Calculated properties

r²SCAN run on SrSn(PO4)2 in C2/c finished: C46 = 12.7 GPa
r²SCAN run on NH4KI2 in I41/amd finished: electron effective mass m* = 0.35 m₀
r²SCAN run on Mg2Ni3Ga in R-3m finished: L* (CIELAB colour) = 80, a* (CIELAB colour) = 3, b* value = 7, C*ab = 8
r²SCAN run on MgScGaS4 in Imma finished: shear modulus μ = 40.6 GPa, Young's modulus = 105 GPa, ν = 0.29, ρ = 3.15 g/cc, modulus of hydrostatic compression = 82.7 GPa, universal anisotropy index A^U = 0.28
r²SCAN run on RuP3O9 in C2/c finished: bulk modulus K = 73 GPa
r2SCAN+U+rVV10 run on CsMnCl3 in R-3m finished: hole eff. mass (ab plane) = 5.7 m₀
HSE06 run on Fr2NaHoCl6 in Fm-3m (remark: 4f levels left out) finished: computed band gap Eg = 6.68 eV
r²SCAN run on Ni4PdCu7 in P-1 finished: net magnetization = 0.00 μB/atom
r²SCAN run on La3RuPt in P21/c finished: ωp = 2.11 eV, Fermi-surface rms average of vF = 2.36 ×10⁵ m/s, ρ0λ product = 27.9 ×10⁻¹⁶ Ω m², smallest principal plasma frequency = 1.90 eV, maximum plasma energy ħω_p = 2.37 eV, product of bulk resistivity and mean free path (ρ0λ) along the optimal axis = 22.4 ×10⁻¹⁶ Ω m²
r²SCAN run on CaLaS2 in P4/mmm finished: shortest Ca–S bond length = 2.90 Å, shortest La–S bond length = 2.90 Å
r²SCAN run on Ba2AuSi in Cmcm finished: volume = 35.0 Å³ per atom
r²SCAN run on CsGdO2 in R-3m finished: volume = 19.1 Å³ per atom